PbSnSe$_{2}$ (R$\bar{3}$m), (11$\bar{2}$0) face, 6.4 Å film
functional: PBE
work function: 4.06 eV